Calculations on SrYNi2P2 [P63/mmc] with DFT (r2SCAN) yield a bulk modulus of 104 GPa. With DFT (r2SCAN), we obtain for La-4310 [No. 64] a density ρ of 7.15 g/cm³, a signed distance to the hull of all other phases (positive above) of -2 meV/atom, a cohesive energy per atom of 6.11 eV/atom and a DOS at EF of 0.11 per eV per atom. Measurements on La4Ni3O10 (Fmmm) find a density of 7.16 g/cm³ (powder, 298 K, from literature cell parameters, X-ray density). Calculations on Dy₅Tl₃ [No. 140] with DFT (r2SCAN) yield an enthalpy of formation of -0.43 eV/atom. With PBEsol with ACBN0's U's, we obtain for IGZO [No. 160] an average ACBN0 Hubbard U on the p orbitals of the most electronegative anion of 5.9 eV. With r2SCAN+rVV10, we obtain for a (210)-oriented surface of Mg₃CdSe₄ [No. 215] a surface energy γ of 0.83 J m-2. With HSE06, as a correction to r2SCAN, we obtain for the (001) surface of SrPO3F [P21/c] (remark: about 0.5 eV less on a face of like energy) an E_vac − EC (HSE06) of 1.03 eV and an IP (HSE06) of 8.35 eV. With r2SCAN+rVV10, we obtain for Cu₂GeTeS₂ [No. 44] an average volume per atom of 20.6 Å^3/atom. With r2SCAN+rVV10, we obtain for AgIn2AsS2 [Cc] a density ρ of 5.16 g/cm³, a signed distance to the hull of all other phases (positive above) of 52 meV/atom and a cohesive energy per atom of 3.41 eV/atom. Calculations on Cu₆MnWSe₈ [No. 115] with r2SCAN+rVV10 yield a magnetic moment per atom of 0.19 Bohr magnetons per atom. With DFT (r2SCAN), we obtain for a (112̄0)-oriented surface of Nb₆Zn₇ [No. 166] a surface energy γ of 2.20 J m-2. With r2SCAN, harmonic, we obtain for NbGaSi [Cmcm] a frequency of the lowest-lying optic mode at the Brillouin-zone centre (r²SCAN, imaginary taken as negative) of 117 cm^-1, a highest Γ-point phonon frequency without LO-TO splitting (r2SCAN) of 447 cm^-1, a lowest wavenumber of the cell-doubling phonons calculated with r2SCAN (negative if imaginary) of 79 cm^-1, a phonon ω_min (r2SCAN, negative if imaginary, else 0) of 0 cm^-1, a maximum phonon frequency (r2SCAN) of 459 cm^-1 and an avg. phonon freq. (DFT, r2SCAN) of 231 cm^-1. With a calculation of effective masses (r2SCAN on HSE06's structure, without spin-orbit coupling), we obtain for Zn₂PN₃ [No. 36] an electron DOS mass of 0.34 m_0, a valence-band DOS effective mass of 1.64 m_0, a ⟨mh*⟩ of 0.91 m_0, a minimum energy separation to the next conduction band for states near the CBM of 1.90 eV, an electron effective mass in the lightest direction of 0.32 m_0 and a heaviest principal electron mass of 0.37 m_0.